First-principles data

compound; space group; method; result
monoclinic Au3GaSb; P2_1/m; DFT (r2SCAN); "electrons per atom (filled shells, Sb 5s) 1.8; band centre from the Fermi level (filled shells, Sb 5s) -9.49 eV; electrons per atom (filled shells, Sb 5p) 3.5; band centre from the Fermi level (filled shells, Sb 5p) -3.27 eV"
Ti4Ga5Al; P4/m; DFT (r2SCAN); "electrons per atom (filled shells, Ti 3d) 3.0; band centre from the Fermi level (filled shells, Ti 3d) -1.54 eV; electrons per atom (filled shells, Ga 4s) 1.1; band centre from the Fermi level (filled shells, Ga 4s) -6.70 eV; electrons per atom (filled shells, Ga 4p) 2.3; band centre from the Fermi level (filled shells, Ga 4p) -3.50 eV"
Mg3IrAl3Ge2; P-62m; DFT (r2SCAN); "electrons per atom (filled shells, Ir 5d) 8.4; band centre from the Fermi level (filled shells, Ir 5d) -2.89 eV; electrons per atom (filled shells, Al 3p) 2.4; band centre from the Fermi level (filled shells, Al 3p) -3.96 eV; electrons per atom (filled shells, Ge 4s) 1.5; band centre from the Fermi level (filled shells, Ge 4s) -8.51 eV"
trigonal PaPuMoO6; P-31c; r²SCAN+U; "electrons per atom (filled shells, Pa 6d) 1.6; band centre from the valence band top (filled shells, Pa 6d) -4.58 eV; electrons per atom (filled shells, Pa 5f) 1.5; band centre from the valence band top (filled shells, Pa 5f) -3.00 eV; electrons per atom (filled shells, Pu 6d) 1.3; band centre from the valence band top (filled shells, Pu 6d) -4.25 eV"
Hf3Zr3RhBi2; P-62m; DFT (r2SCAN); "electrons per atom (filled shells, Hf 5d) 3.0; band centre from the Fermi level (filled shells, Hf 5d) -1.89 eV; electrons per atom (filled shells, Zr 4d) 3.2; band centre from the Fermi level (filled shells, Zr 4d) -1.70 eV; electrons per atom (filled shells, Rh 4d) 8.2; band centre from the Fermi level (filled shells, Rh 4d) -3.35 eV"
monoclinic Na2CuCdF6; P2_1/c; r²SCAN+U; "electrons per atom (filled shells, Cu 3d) 9.1; band centre from the valence band top (filled shells, Cu 3d) -2.90 eV; electrons per atom (filled shells, Cd 4d) 9.9; band centre from the valence band top (filled shells, Cd 4d) -5.82 eV; electrons per atom (filled shells, F 2p) 5.8; band centre from the valence band top (filled shells, F 2p) -2.76 eV"
hexagonal Zr3CoAl3Ge2; P-62m; DFT (r2SCAN); "electrons per atom (filled shells, Ge 4s) 1.2; band centre from the Fermi level (filled shells, Ge 4s) -9.74 eV; electrons per atom (filled shells, Ge 4p) 3.0; band centre from the Fermi level (filled shells, Ge 4p) -3.67 eV"
tetragonal Ba4RhO6; I4/mmm; DFT (r2SCAN); "electrons per atom (filled shells, Ba 5p) 5.9; band centre from the Fermi level (filled shells, Ba 5p) -11.52 eV; electrons per atom (filled shells, Rh 4d) 7.0; band centre from the Fermi level (filled shells, Rh 4d) -3.59 eV; electrons per atom (filled shells, O 2p) 5.2; band centre from the Fermi level (filled shells, O 2p) -2.27 eV"
orthorhombic ScPd6Ge; Amm2; DFT (r2SCAN); "electrons per atom (filled shells, Ge 4p) 2.7; band centre from the Fermi level (filled shells, Ge 4p) -4.27 eV"
orthorhombic Pd3RhTe2; Ibam; DFT (r2SCAN); "electrons per atom (filled shells, Te 5p) 4.0; band centre from the Fermi level (filled shells, Te 5p) -4.87 eV"
Sr2CoTaO6; C2/m; r²SCAN+U; "electrons per atom (filled shells, Co 3d) 7.1; band centre from the valence band top (filled shells, Co 3d) -2.23 eV; electrons per atom (filled shells, Ta 5d) 2.5; band centre from the valence band top (filled shells, Ta 5d) -3.86 eV; electrons per atom (filled shells, O 2p) 5.1; band centre from the valence band top (filled shells, O 2p) -2.43 eV"
PdAu3Ga2; C2/m; DFT (r2SCAN); "electrons per atom (filled shells, Pd 4d) 9.3; band centre from the Fermi level (filled shells, Pd 4d) -3.55 eV; electrons per atom (filled shells, Au 5d) 9.7; band centre from the Fermi level (filled shells, Au 5d) -4.73 eV; electrons per atom (filled shells, Ga 4s) 1.2; band centre from the Fermi level (filled shells, Ga 4s) -6.96 eV"
rhombohedral SrAl2As2O7; R32; DFT (r2SCAN); "electrons per atom (filled shells, O 2p) 5.1; band centre from the valence band top (filled shells, O 2p) -2.81 eV"
hexagonal Y3Mg3Rh2Ga; P-62m; DFT (r2SCAN); "electrons per atom (filled shells, Ga 4p) 3.4; band centre from the Fermi level (filled shells, Ga 4p) -2.16 eV"
C14H10N4O4; P-1; r²SCAN+rVV10; "electrons per atom (filled shells, N 2p) 3.5; band centre from the valence band top (filled shells, N 2p) -3.65 eV"
monoclinic Ca5PaN5; C2/m; DFT (r2SCAN); "electrons per atom (filled shells, Pa 6d) 2.1; band centre from the valence band top (filled shells, Pa 6d) -2.21 eV; electrons per atom (filled shells, Pa 5f) 1.6; band centre from the valence band top (filled shells, Pa 5f) -1.07 eV; electrons per atom (filled shells, N 2p) 4.5; band centre from the valence band top (filled shells, N 2p) -1.36 eV"